Computed values

Q: What does r²SCAN+SOC give for Al$_2$PdPtBa (No. 67) (remark: doubtful: it includes the strain energy of another functional's geometry)?
A: The ΔE$_f$ is -0.84 eV atom⁻¹.

Task: estimate the TM result for alpha-PbO2 (Pbcn).
Answer: ΔE$_f$ -0.97 eV atom⁻¹
In the lab, it shows a formation enthalpy of -265.95 kJ/mol (α (columbite type)).

Task: estimate the MS0 result for Zn$_5$Mg$_3$S$_3$O$_2$SeTe$_2$ (No. 25) (remark: doubtful: it includes the strain energy of another functional's geometry).
Answer: ΔE$_f$ -1.03 eV atom⁻¹

Q: What does LDA give for Pb$_6$Se$_2$SBr$_6$ (No. 12) (remark: doubtful: it includes the strain energy of another functional's geometry)?
A: The ΔE$_f$ is -0.90 eV atom⁻¹.

Task: estimate the r²SCAN result for Mo$_8$NbTa$_2$ (No. 12).
Answer: ΔE$_f$ -0.11 eV atom⁻¹

Task: estimate the GGA-PBEsol result for Au$_2$AgNa$_3$C$_6$ (No. 12).
Answer: ΔE$_f$ 0.37 eV atom⁻¹

Task: estimate the rVV10 result for a 2D slab of ZnPbTe$_2$ (No. 160) (1 layer).
Answer: ΔE$_f$ -0.14 eV atom⁻¹

Task: estimate the r²SCAN+D3(BJ) result for Cd2HgMg2S4Se (Imm2) (remark: doubtful: it includes the strain energy of another functional's geometry).
Answer: ΔE$_f$ -0.97 eV atom⁻¹

Q: What does SevenNet-l3i5 (machine-learned potential) give for CdK$_2$Cs$_2$AsP (No. 160)?
A: The ΔE$_f$ is -0.40 eV atom⁻¹.

Q: What does r²SCAN+rVV10 give for ordered Cd$_{0.5}$Hg$_{0.5}$O (No. 59) (remark: doubtful: it includes the strain energy of another functional's geometry)?
A: The ΔE$_f$ is -0.81 eV atom⁻¹.

Q: What does GGA-PBEsol give for ordered RbNaCdTe$_{0.5}$Se$_{1.5}$ (No. 6)?
A: The ΔE$_f$ is -0.88 eV atom⁻¹.

Task: estimate the optB88-vdW result for Sr2TeSeV4O16 (C2/m).
Answer: ΔE$_f$ -2.35 eV atom⁻¹

Task: estimate the LDA result for HfH$_2$Se$_2$ (No. 12) (remark: doubtful: it includes the strain energy of another functional's geometry).
Answer: ΔE$_f$ -0.77 eV atom⁻¹

Task: estimate the r²SCAN+D3(BJ)-ATM+SOC result for Al$_4$GaInP$_2$Sb$_4$ (No. 8).
Answer: ΔE$_f$ -0.32 eV atom⁻¹

Task: estimate the r²SCAN+rVV10 result for a sheet of Co2AsTe2 (P63/mmc) (1 layer).
Answer: ΔE$_f$ -0.12 eV atom⁻¹

Q: What does optB88-vdW give for Pd$_2$YSb (No. 194) (remark: doubtful: it includes the strain energy of another functional's geometry)?
A: The ΔE$_f$ is -0.86 eV atom⁻¹.

Task: estimate the rev-vdW-DF2 result for Fe3Co3Ga2 (Pmmm) (remark: doubtful: it includes the strain energy of another functional's geometry).
Answer: ΔE$_f$ -0.14 eV atom⁻¹

Q: What does GGA-PBEsol give for HgSbAs (No. 160)?
A: The ΔE$_f$ is 0.07 eV atom⁻¹.

Task: estimate the GGA-PBEsol result for AlZn$_4$Pt$_2$Si (No. 187).
Answer: ΔE$_f$ -0.45 eV atom⁻¹

Task: estimate the GGA-PBEsol result for SrAg2GaS4 (I-42m).
Answer: ΔE$_f$ -0.83 eV atom⁻¹

Task: estimate the mBEEF result for Ga5AlN2As4 (Cm) (remark: doubtful: it includes the strain energy of another functional's geometry).
Answer: ΔE$_f$ -0.30 eV atom⁻¹

Task: estimate the PET-OMat-S (machine-learned potential) result for Pt$_2$Hf$_3$Sc (No. 26).
Answer: ΔE$_f$ -0.84 eV atom⁻¹

Task: estimate the HSE06 result for TiGe (Cmcm) (remark: doubtful: it includes the strain energy of another functional's geometry).
Answer: ΔE$_f$ -0.64 eV atom⁻¹

Q: What does rev-vdW-DF2 give for a sheet of MoSSe (Pmma) (1 layer)?
A: The ΔE$_f$ is -0.79 eV atom⁻¹.

Task: estimate the HSE06 result for Ga3AlP2NAs (Pm) (remark: doubtful: it includes the strain energy of another functional's geometry).
Answer: ΔE$_f$ -0.39 eV atom⁻¹

Task: estimate the HSE06 result for Ga$_3$RhSc$_3$Si$_2$ (No. 189) (remark: doubtful: it includes the strain energy of another functional's geometry).
Answer: ΔE$_f$ -0.90 eV atom⁻¹

Task: estimate the r²SCAN result for In$_2$Mg$_3$Ca$_3$ (No. 189).
Answer: ΔE$_f$ -0.26 eV atom⁻¹

Task: estimate the LDA result for Cu$_3$Ti$_3$S$_8$ (No. 166).
Answer: ΔE$_f$ -1.07 eV atom⁻¹

Task: estimate the WC result for Pt$_5$W (No. 65) (remark: doubtful: it includes the strain energy of another functional's geometry).
Answer: ΔE$_f$ -0.21 eV atom⁻¹

Task: estimate the PET-OMat-S (machine-learned potential) result for Np2Pd2In (P4/mbm) (remark: not the ground state).
Answer: ΔE$_f$ -0.21 eV atom⁻¹

Q: What does WC give for β′-MoO$_3$ (remark: doubtful: it includes the strain energy of another functional's geometry)?
A: The ΔE$_f$ is -1.98 eV atom⁻¹.
In experiments on MoO3 (Pnma), the formation enthalpy is -757.38 kJ/mol.

Q: What does r²SCAN+rVV10 give for a 2D slab of MgGeF$_4$ (No. 1) (1 layer) (remark: doubtful: it includes the strain energy of another functional's geometry)?
A: The ΔE$_f$ is -2.96 eV atom⁻¹.